Computed values

An O atom (neighbours Zn at 1.99 Å (which has 4 O), Zn at 2.08 Å (4 O), In at 2.10 Å (5 O), In at 2.19 Å (6 O)) in amorphous InGaZnO4 of low density (5.24 g/cm³) (defect-free, quenched sample 6) was studied in r2SCAN (remark: not checked against measurements; a learned potential made the glass), where its initial-state contribution to the O 1s binding energy shift from the average over O atoms in the defect-free film equals 0.14 eV.
Within r2SCAN, an O atom (bonded to 1 In, 1 Ga and 1 Zn; to 2 In, 1 Ga and 1 Zn without the defect; 3.39 Å from the defect) at an O vacancy (charge +2; the missing O was bonded to 1 Ga and 2 Zn; nearest metals Zn at 2.4 Å, Ga at 2.5 Å, Zn at 2.7 Å, Zn at 3.0 Å and Zn at 3.4 Å) in amorphous oxide with a metal composition of In:Ga:Zn = 5:1:3 (remark: not checked against measurements; a learned potential made the glass; includes a lasting rearrangement of the glass; without the cell's charged background, about 0.2 eV higher per unit of positive charge; with the core hole its sign may differ) is found to have an initial-state contribution to the O 1s binding energy shift from the average over O atoms in the defect-free film of -0.12 eV and a defect-induced initial-state shift in the O 1s binding energy of the same atom of -0.08 eV.
An O atom (bonded to 3 Ga; 3.09 Å from the defect) (the lower in shift of 2 such) at an O vacancy (charge +2; the missing O was bonded to 3 Ga; nearest metals Ga at 2.6 Å, Ga at 2.8 Å, Ga at 2.8 Å, Ga at 3.0 Å and Ga at 3.2 Å) in a-Ga₂O₃ was studied in r2SCAN (remark: not checked against measurements; a learned potential made the glass; without the cell's charged background, about 0.2 eV higher per unit of positive charge; with the core hole its sign may differ), where its initial-state contribution to the O 1s binding energy shift from the average over O atoms in the defect-free film equals 0.41 eV and its defect-induced initial-state shift in the O 1s binding energy of the same atom equals 0.21 eV.
An O atom (bonded to 3 In and 1 Ga; 3.17 Å from the defect) at interstitial H (charge -1; as H on metal; nearest metals Zn at 1.7 Å, In at 2.0 Å, In at 2.6 Å, Zn at 3.0 Å and Ga at 3.1 Å) in amorphous oxide with a metal composition of In:Ga:Zn = 1:2:1 was studied in r2SCAN (remark: not checked against measurements; a learned potential made the glass; usually not the lowest form at this charge; without the cell's charged background, about 0.2 eV higher per unit of positive charge; with the core hole its sign may differ), where its initial-state contribution to the O 1s binding energy shift from the average over O atoms in the defect-free film equals 0.65 eV and its defect-induced initial-state shift in the O 1s binding energy of the same atom equals -0.11 eV.
An O atom (bonded to 1 In, 1 Ga and 2 Zn; 3.89 Å from the defect) at an O vacancy (charge +2; the missing O was bonded to 1 In, 1 Ga and 2 Zn; nearest metals Zn at 2.4 Å, In at 2.5 Å, Zn at 2.7 Å, Zn at 2.9 Å and Ga at 3.0 Å) in amorphous In-Ga-Zn oxide (In:Ga:Zn = 1:1:2) was studied in r2SCAN (remark: not checked against measurements; a learned potential made the glass; includes a lasting rearrangement of the glass; without the cell's charged background, about 0.2 eV higher per unit of positive charge; with the core hole its sign may differ), where its initial-state contribution to the O 1s binding energy shift from the average over O atoms in the defect-free film equals -0.52 eV and its defect-induced initial-state shift in the O 1s binding energy of the same atom equals 0.00 eV.
Within r2SCAN, an O atom (bonded to 2 Ga and 1 Zn; 3.38 Å from the defect) at interstitial H (charge -1; as a hydroxyl; nearest metals Ga at 2.5 Å, Zn at 2.5 Å, Ga at 2.6 Å, In at 3.0 Å and Zn at 3.4 Å) in amorphous oxide with a metal composition of In:Ga:Zn = 1:3:2 (remark: not checked against measurements; a learned potential made the glass; metals trap two of the electrons, and in HSE06 such forms are almost never as stable as charge +1; without the cell's charged background, about 0.2 eV higher per unit of positive charge; with the core hole its sign may differ) is found to have an initial-state contribution to the O 1s binding energy shift from the average over O atoms in the defect-free film of -0.20 eV and a defect-induced initial-state shift in the O 1s binding energy of the same atom of -0.37 eV.
Within r2SCAN, an O atom (bonded to 2 In and 1 Ga; 3.53 Å from the defect) at interstitial H (charge +1; as a hydroxyl; nearest metals Ga at 2.5 Å, Ga at 2.5 Å, In at 2.6 Å, Ga at 2.7 Å and In at 3.1 Å) in amorphous oxide with a metal composition of In:Ga:Zn = 2:2:1 (remark: not checked against measurements; a learned potential made the glass; without the cell's charged background, about 0.2 eV higher per unit of positive charge; with the core hole its sign may differ) is found to have an initial-state contribution to the O 1s binding energy shift from the average over O atoms in the defect-free film of -0.51 eV and a defect-induced initial-state shift in the O 1s binding energy of the same atom of 0.18 eV.
An O atom (bonded to 2 In and 1 Ga; 2.13 Å from the defect) at interstitial H (charge +1; as a hydroxyl; nearest metals In at 2.5 Å, In at 2.6 Å, Zn at 2.8 Å, In at 3.1 Å and Ga at 3.3 Å) in amorphous oxide with a metal composition of In:Ga:Zn = 10:1:1 was studied in r2SCAN (remark: not checked against measurements; a learned potential made the glass; without the cell's charged background, about 0.2 eV higher per unit of positive charge; with the core hole its sign may differ), where its initial-state contribution to the O 1s binding energy shift from the average over O atoms in the defect-free film equals 0.22 eV and its defect-induced initial-state shift in the O 1s binding energy of the same atom equals 0.28 eV.
Within r2SCAN, an O atom (bonded to 3 In and 1 Ga; 3.17 Å from the defect) at interstitial H (charge -1; as H on metal; nearest metals In at 1.7 Å, In at 2.1 Å, Zn at 2.5 Å, In at 3.2 Å and In at 3.4 Å) in amorphous In-Ga-Zn oxide (In:Ga:Zn = 2:1:1) (remark: not checked against measurements; a learned potential made the glass; usually not the lowest form at this charge; includes a lasting rearrangement of the glass; without the cell's charged background, about 0.2 eV higher per unit of positive charge; with the core hole its sign may differ) is found to have an initial-state contribution to the O 1s binding energy shift from the average over O atoms in the defect-free film of 0.24 eV and a defect-induced initial-state shift in the O 1s binding energy of the same atom of 0.15 eV.
Within r2SCAN, an O atom (bonded to 3 Ga; 2.73 Å from the defect) at an O vacancy holding one H (charge +1; as H on metal; the missing O was bonded to 4 Ga; nearest metals Ga at 1.8 Å, Ga at 2.0 Å, Ga at 2.2 Å, Ga at 2.2 Å and Ga at 3.3 Å) in amorphous oxide of In and Ga in the atomic ratio 1:2 (remark: not checked against measurements; a learned potential made the glass; without the cell's charged background, about 0.2 eV higher per unit of positive charge; with the core hole its sign may differ) is found to have an initial-state contribution to the O 1s binding energy shift from the average over O atoms in the defect-free film of 0.27 eV and a defect-induced initial-state shift in the O 1s binding energy of the same atom of 0.22 eV.
Within r2SCAN, an O atom (bonded to 2 In, 1 Ga and 1 Zn; 3.63 Å from the defect) at interstitial H (charge -1; as a hydroxyl; nearest metals Ga at 2.5 Å, Ga at 2.6 Å, Ga at 2.6 Å, In at 2.9 Å and In at 2.9 Å) in amorphous oxide with a metal composition of In:Ga:Zn = 2:3:1 (remark: not checked against measurements; a learned potential made the glass; it may ionize in a larger cell; metals trap two of the electrons, and in HSE06 such forms are almost never as stable as charge +1; without the cell's charged background, about 0.2 eV higher per unit of positive charge; with the core hole its sign may differ) is found to have an initial-state contribution to the O 1s binding energy shift from the average over O atoms in the defect-free film of 0.07 eV and a defect-induced initial-state shift in the O 1s binding energy of the same atom of -0.07 eV.
An O atom (bonded to 2 In, 1 Ga and 1 Zn; 3.84 Å from the defect) at an O vacancy (charge 0; the missing O was bonded to 2 In and 1 Zn; nearest metals In at 2.0 Å, Zn at 2.1 Å, In at 2.6 Å, In at 2.7 Å and Ga at 3.4 Å) in amorphous oxide with a metal composition of In:Ga:Zn = 3:1:1 was studied in r2SCAN (remark: not checked against measurements; a learned potential made the glass; it may ionize in a larger cell; with the core hole its sign may differ), where its initial-state contribution to the O 1s binding energy shift from the average over O atoms in the defect-free film equals 0.41 eV and its defect-induced initial-state shift in the O 1s binding energy of the same atom equals -0.06 eV.
An O atom (bonded to 1 In and 2 Ga; 3.12 Å from the defect) at interstitial H (charge -1; as H on metal; nearest metals In at 1.8 Å, Zn at 2.1 Å, In at 2.6 Å, Zn at 2.8 Å and In at 3.0 Å) in amorphous oxide with a metal composition of In:Ga:Zn = 4:1:1 was studied in r2SCAN (remark: not checked against measurements; a learned potential made the glass; usually not the lowest form at this charge; without the cell's charged background, about 0.2 eV higher per unit of positive charge; with the core hole its sign may differ), where its initial-state contribution to the O 1s binding energy shift from the average over O atoms in the defect-free film equals 0.35 eV and its defect-induced initial-state shift in the O 1s binding energy of the same atom equals 0.20 eV.
Within r2SCAN, an O atom (bonded to 3 Ga and 1 Zn; 2.39 Å from the defect) at an O vacancy (charge 0; the missing O was bonded to 3 Ga; nearest metals Ga at 1.5 Å, Ga at 1.7 Å, Ga at 2.3 Å, Ga at 3.1 Å and Zn at 3.1 Å) in amorphous oxide with a metal composition of In:Ga:Zn = 1:4:1 (remark: not checked against measurements; a learned potential made the glass; with the core hole its sign may differ) is found to have an initial-state contribution to the O 1s binding energy shift from the average over O atoms in the defect-free film of 0.86 eV and a defect-induced initial-state shift in the O 1s binding energy of the same atom of 0.50 eV.
Within r2SCAN, an O atom (bonded to 2 Ga and 2 Zn; 2.98 Å from the defect) at interstitial H (charge -1; as H on metal; nearest metals Ga at 1.6 Å, Ga at 2.1 Å, Ga at 2.9 Å, Zn at 3.1 Å and Zn at 3.2 Å) in amorphous oxide of Ga and Zn in the atomic ratio 2:1 (remark: not checked against measurements; a learned potential made the glass; usually not the lowest form at this charge; includes a lasting rearrangement of the glass; without the cell's charged background, about 0.2 eV higher per unit of positive charge; with the core hole its sign may differ) is found to have an initial-state contribution to the O 1s binding energy shift from the average over O atoms in the defect-free film of -0.06 eV and a defect-induced initial-state shift in the O 1s binding energy of the same atom of -0.16 eV.
An O atom (bonded to 1 In, 1 Ga and 2 Zn; 2.90 Å from the defect) (the higher in shift of 2 such) at an O vacancy (charge 0; the missing O was bonded to 1 In, 1 Ga and 1 Zn; nearest metals Ga at 1.5 Å, Zn at 1.6 Å, In at 2.2 Å, Zn at 3.3 Å and Zn at 3.4 Å) in amorphous oxide with a metal composition of In:Ga:Zn = 2:1:2 was studied in r2SCAN (remark: not checked against measurements; a learned potential made the glass; with the core hole its sign may differ), where its initial-state contribution to the O 1s binding energy shift from the average over O atoms in the defect-free film equals 0.37 eV and its defect-induced initial-state shift in the O 1s binding energy of the same atom equals -0.01 eV.
An O atom (bonded to 3 In; 3.87 Å from the defect) at an O vacancy (charge +2; the missing O was bonded to 3 In and 1 Zn; nearest metals In at 2.4 Å, In at 2.4 Å, In at 2.4 Å, Zn at 2.9 Å and In at 3.2 Å) in amorphous In-Ga-Zn oxide (In:Ga:Zn = 3:1:2) was studied in r2SCAN (remark: not checked against measurements; a learned potential made the glass; without the cell's charged background, about 0.2 eV higher per unit of positive charge; with the core hole its sign may differ), where its initial-state contribution to the O 1s binding energy shift from the average over O atoms in the defect-free film equals -0.25 eV and its defect-induced initial-state shift in the O 1s binding energy of the same atom equals 0.01 eV.
An O atom (bonded to 3 In and 1 Ga; 2.15 Å from the defect) at an O vacancy (charge 0; the missing O was bonded to 1 In and 2 Ga; nearest metals In at 1.7 Å, Ga at 1.8 Å, Ga at 2.5 Å, Ga at 3.3 Å and In at 3.4 Å) in amorphous oxide of In and Ga in the atomic ratio 2:1 was studied in r2SCAN (remark: not checked against measurements; a learned potential made the glass; includes a lasting rearrangement of the glass; with the core hole its sign may differ), where its initial-state contribution to the O 1s binding energy shift from the average over O atoms in the defect-free film equals 0.33 eV and its defect-induced initial-state shift in the O 1s binding energy of the same atom equals 0.10 eV.
An O atom (bonded to 1 In and 3 Zn; 3.66 Å from the defect) at an O vacancy (charge +2; the missing O was bonded to 3 In and 2 Zn; nearest metals In at 2.5 Å, In at 2.5 Å, Zn at 2.5 Å, In at 2.6 Å and Zn at 2.7 Å) in amorphous oxide of In and Zn in the atomic ratio 1:5 was studied in r2SCAN (remark: not checked against measurements; a learned potential made the glass; without the cell's charged background, about 0.2 eV higher per unit of positive charge; with the core hole its sign may differ), where its initial-state contribution to the O 1s binding energy shift from the average over O atoms in the defect-free film equals 0.48 eV and its defect-induced initial-state shift in the O 1s binding energy of the same atom equals 0.18 eV.
Within r2SCAN, an O atom (bonded to 3 Ga; 3.39 Å from the defect) (the higher in shift of 2 such) at an O vacancy (charge +2; the missing O was bonded to 2 Ga and 1 Zn; nearest metals Ga at 2.0 Å, Zn at 2.4 Å, Ga at 2.9 Å, Ga at 3.0 Å and Ga at 3.1 Å) in amorphous Ga-Zn oxide (Ga:Zn = 5:1) (remark: not checked against measurements; a learned potential made the glass; includes a lasting rearrangement of the glass; without the cell's charged background, about 0.2 eV higher per unit of positive charge; with the core hole its sign may differ) is found to have an initial-state contribution to the O 1s binding energy shift from the average over O atoms in the defect-free film of 0.74 eV and a defect-induced initial-state shift in the O 1s binding energy of the same atom of 0.08 eV.